Simulation summary

compound; system; functional; remark; C-H distance in the transition state (breaking bond) [Å]; magnitude of the transition state's imaginary frequency (rigid slab) [cm-1]; net Bader charge on the adsorbate in the transition state [e]; zero-point correction to the forward barrier [eV]
reaction MoCp2Cl2* → Mo(cyclo[CCHCHCHCH])CpCl2* + H* on Mo(110) precovered with 24.0 B per nm²; periodic surface cell of 1.75 square nanometres; rev-vdW-DF2; "the barrier may be too high, as the path starts above the reactants' lowest state; the search may have missed a lower arrangement of the layer; further bonds break past the saddle"; 1.38; 140; -0.48; -0.16
reaction Ir(EtCp)(cod)* → Ir(cyclo[C(CHCH3)CHCHCHCH])(cod)* + H* on Ir(111) precovered with 3.7 CO per nm²; 1.61 nm² cell, cod: 1,5-cyclooctadiene; rev-vdW-DF2; -; 1.45; 765; 0.40; -0.10
CH3CH(CH3)OH(ads) → CH3C(CH3)OH(ads) + H(ads) on Rh(111) at a Cl precoverage of 6.0 nm⁻²; periodic surface cell of 1.01 square nanometres; rev-vdW-DF2; "the barrier may be too high, as the path starts above the reactants' lowest state; the barrier may be too low, as DFT didn't follow the whole path"; 1.68; 682; 0.28; -0.20